Simulation summary

Crystal, System, Theory, Remark, Result
Cl/c-TaN(100) (cubic phase) with 15.6 Cl atoms nm⁻² adsorbed on the originally clean surface, "removal of one surface atom as TaCl5(g), A = 0.77 nm² per surface cell", rev-vdW-DF2//r²SCAN+rVV10, "not checked against measurements; a rebuilt layer, which a real surface needn't reach; an upper bound; r2SCAN+rVV10's magnetism here may be an artefact; the slab may be too thin; the starting surface has a lower form", "E_removal (easiest site found, any ligands from the surface) 6.15 eV"
gaseous SeCl(NCO), name: chloro(isocyanato)selenium, CCSD(T)//ωB97X-D3(BJ), not checked against measurements, VIE 9.19 eV; adiabatic ionisation energy 9.04 eV; vertical electron affinity 0.66 eV; adiabatic electron affinity (AEA) 2.28 eV; VDE (anion) 3.85 eV
single Rh atom on freestanding pristine monolayer InSe, -, r²SCAN+rVV10, this method missed its lab check, "binding energy at the global-minimum site with respect to the free atom, positive if bound 4.94 eV; penetration transition-state energy vs. free atom -2.98 eV; energy of the Rh atom at its global minimum site, bulk Rh as reference 0.85 eV; transition-state energy for passing through the sheet, relative to bulk Rh 2.81 eV"
Ag_5 cluster adsorbed on Ti(0001), "lowest-energy structure found, unreacted with the surface", PBEsol, the same calculation in r2SCAN+rVV10 missed its lab check; the program warned about an electronic state; the slab's magnetism may be an artefact, "average adatom–adatom binding energy per atom of the cluster, isolated-adatom reference (positive = attractive) 0.10 eV; formation energy per atom with respect to bulk metal -0.29 eV; E_bind per atom, free-atom reference (positive = stable) 3.38 eV; ΔE of fission into supported clusters of size 3 and 2 0.16 eV"
α-AlF3(01-12) plus one AlF3 unit, "reaction AlH* + F* + SiH4(g) → AlH2* + SiH3F(g) at the added Al atom (originally bonded to 5 F), A = 1.92 nm² per surface cell", ωB97M-V//r²SCAN+rVV10, not checked against measurements; a state may be metastable, ΔE of ligand uptake 1.14 eV
reaction SiH3CH3* → CH3* + SiH3* on Si-terminated IrSi(011) (axes b < a < c) precovered with 3.2 (Cp) per nm², lateral cell area: 1.57 nm², rev-vdW-DF2, not checked against measurements, energy of reaction with all species adsorbed separately -1.26 eV
gaseous PF2Cl, name: chlorodifluorophosphine, binary-encounter-Bethe (BEB) theory on Hartree-Fock orbitals with an ωB97M-V threshold, not checked against measurements, electron-impact TICS at 100 eV 7.20 Å²; electron-impact TICS at 200 eV 6.09 Å²; electron-impact TICS at 500 eV 3.78 Å²; electron-impact TICS at 1000 eV 2.34 Å²
"In-Ga-Zn oxide (amorphous, 5:1:3 metal atomic ratio)", "O atom (bonded to 3 In and 1 Zn; 2.93 Å from the defect) at interstitial H (charge +1; as a hydroxyl; nearest metals Zn at 2.4 Å, In at 2.7 Å, Ga at 2.8 Å, In at 2.8 Å and Zn at 3.0 Å)", r²SCAN, "not checked against measurements; a learned potential made the glass; without the cell's charged background, about 0.2 eV higher per unit of positive charge; with the core hole its sign may differ", O 1s XPS binding energy shift (initial-state approximation) referenced to the mean of all O sites in the defect-free film 0.55 eV; initial-state oxygen 1s core-electron binding energy minus that of the same atom without the defect 0.03 eV